Calculated properties

Crystal & System & Method & Remark & Mean length of the stretching bonds [Å] & Cartesian force constant between the bond's two atoms (along the bond) [eV/Å²] \\
\hline
hydroxylated α-cristobalite SiO2(101) (single silanols, 4.9 OH/nm²) & band of the Hf-O stretch of OH bonded to Hf (the higher in wavenumber of 2 such; one mode per cell) at the reacting site after the step O-HfCl2(OH)* + H2O → O-HfCl(OH)2* + HCl (earlier: HfCl4 binds at O-H and loses Cl as HCl, then H2O replaces the grafted group's Cl with OH, releasing HCl), 1.6 nm² cell & r2SCAN+rVV10 & the product may have lower forms & 1.897 & 26.9 \\